Simulation summary

In experiments on SnO2 (P42/mnm), the ionisation energy is 7.9 eV. PBE gives the (100) facet of stannic oxide in I4/m (10.8 Å thick film) an ionization potential (IP) of 7.2 eV.

WC gives Nb₃In in Pm3̄n a density of states within about 0.4 eV of the Fermi energy of 1.359 states/eV per atom.

Experimentally, SnSe2 (P-3m1) has an electron affinity of 5.18 eV (n-type). HSE06@PBE predicts that the (001) facet of tin(IV) selenide in Fd3̄m (5.5 Å thick film) has an E_vac − E_CBM of 4.7 eV.

PBE predicts that a neutral vacant Ge site in ordered MgGe₀.₅Si₀.₅O₃ in R3 (40-atom cell, chemical potentials of the pure elements) has an energy of formation of 9.9 eV.